gaseous InMe(hfac), name: (hexafluoroacetylacetonato)(methyl)indium
functional: G0W0@ωB97X-D3(BJ)//ωB97X-D3(BJ)
remark: not checked against measurements
ionisation energy of occupied level 13, counted from the highest, degenerate levels grouped: 15.5 eV
ionisation energy of occupied level 14, counted from the highest, degenerate levels grouped: 16.0 eV
ionisation energy of occupied level 15, counted from the highest, degenerate levels grouped: 16.1 eV
ionisation energy of occupied level 16, counted from the highest, degenerate levels grouped: 16.8 eV
ionisation energy of occupied level 17, counted from the highest, degenerate levels grouped: 17.1 eV
ionisation energy of occupied level 18, counted from the highest, degenerate levels grouped: 17.1 eV

gaseous CuMe2, name: dimethylcopper
functional: G0W0@ωB97X-D3(BJ)//ωB97X-D3(BJ)
remark: not checked against measurements
ionisation energy of occupied level 13, counted from the highest, degenerate levels grouped: 13.8 eV
ionisation energy of occupied level 14, counted from the highest, degenerate levels grouped: 13.9 eV
ionisation energy of occupied level 15, counted from the highest, degenerate levels grouped: 14.0 eV
ionisation energy of occupied level 16, counted from the highest, degenerate levels grouped: 21.6 eV
ionisation energy of occupied level 17, counted from the highest, degenerate levels grouped: 21.9 eV

gaseous Rh(O2CH)3, name: tris(formato)rhodium
functional: G0W0@ωB97X-D3(BJ)//ωB97X-D3(BJ)
remark: not checked against measurements
ionisation energy of occupied level 13, counted from the highest, degenerate levels grouped: 20.8 eV
ionisation energy of occupied level 14, counted from the highest, degenerate levels grouped: 21.0 eV
ionisation energy of occupied level 15, counted from the highest, degenerate levels grouped: 31.0 eV
ionisation energy of occupied level 16, counted from the highest, degenerate levels grouped: 34.2 eV

gaseous Mo(OMe)4, name: tetramethoxomolybdenum
functional: G0W0@ωB97X-D3(BJ)//ωB97X-D3(BJ)
remark: not checked against measurements; a ground state's spin is unsure
ionisation energy of occupied level 13, counted from the highest, degenerate levels grouped: 16.2 eV
ionisation energy of occupied level 14, counted from the highest, degenerate levels grouped: 21.9 eV
ionisation energy of occupied level 15, counted from the highest, degenerate levels grouped: 30.1 eV

gaseous TiCl4(SMe2), name: tetrachloro(dimethyl sulfide)titanium
functional: G0W0@ωB97X-D3(BJ)//ωB97X-D3(BJ)
remark: not checked against measurements
ionisation energy of occupied level 13, counted from the highest, degenerate levels grouped: 20.6 eV
ionisation energy of occupied level 14, counted from the highest, degenerate levels grouped: 23.7 eV
ionisation energy of occupied level 15, counted from the highest, degenerate levels grouped: 24.4 eV
ionisation energy of occupied level 16, counted from the highest, degenerate levels grouped: 24.9 eV
ionisation energy of occupied level 17, counted from the highest, degenerate levels grouped: 26.1 eV

gaseous Si(iPr)4, name: tetraisopropylsilane
functional: G0W0@ωB97X-D3(BJ)//ωB97X-D3(BJ)
ionisation energy of occupied level 13, counted from the highest, degenerate levels grouped: 16.3 eV
ionisation energy of occupied level 14, counted from the highest, degenerate levels grouped: 18.9 eV
ionisation energy of occupied level 15, counted from the highest, degenerate levels grouped: 19.8 eV

gaseous CoMe2, name: dimethylcobalt
functional: G0W0@ωB97X-D3(BJ)//ωB97X-D3(BJ)
remark: not checked against measurements
ionisation energy of occupied level 13, counted from the highest, degenerate levels grouped: 13.4 eV
ionisation energy of occupied level 14, counted from the highest, degenerate levels grouped: 13.5 eV
ionisation energy of occupied level 15, counted from the highest, degenerate levels grouped: 13.7 eV
ionisation energy of occupied level 16, counted from the highest, degenerate levels grouped: 13.7 eV
ionisation energy of occupied level 17, counted from the highest, degenerate levels grouped: 13.7 eV
ionisation energy of occupied level 18, counted from the highest, degenerate levels grouped: 14.0 eV

gaseous SiH(OEt)2, name: diethoxohydridosilicon
functional: G0W0@ωB97X-D3(BJ)//ωB97X-D3(BJ)
remark: not checked against measurements
ionisation energy of occupied level 13, counted from the highest, degenerate levels grouped: 15.0 eV
ionisation energy of occupied level 14, counted from the highest, degenerate levels grouped: 16.4 eV
ionisation energy of occupied level 15, counted from the highest, degenerate levels grouped: 16.7 eV
ionisation energy of occupied level 16, counted from the highest, degenerate levels grouped: 18.1 eV
ionisation energy of occupied level 17, counted from the highest, degenerate levels grouped: 20.7 eV
ionisation energy of occupied level 18, counted from the highest, degenerate levels grouped: 24.3 eV